PBEsol gives WO2 in I41/amd a density of states within about 0.2 eV of the Fermi level of 0.281 states/eV per atom.

LAK gives Pb$_6$PAs$_3$ in #166 (+1% isotropic strain within the (0001) plane) (remark: doubtful: it includes the strain energy of another functional's geometry) an energy relative to the unstrained cell of -4.301 meV/atom.

PBE predicts that Ni$_6$InSi$_6$ in #191 has a formation energy of -0.26 eV per atom.

r2SCAN gives SnGe$_2$Si$_3$N$_8$ in #6 (under an applied pressure of 15 GPa) a longest distance from Si to its first shell of neighbours of 1.767 Å and a change in volume of -8.191 %.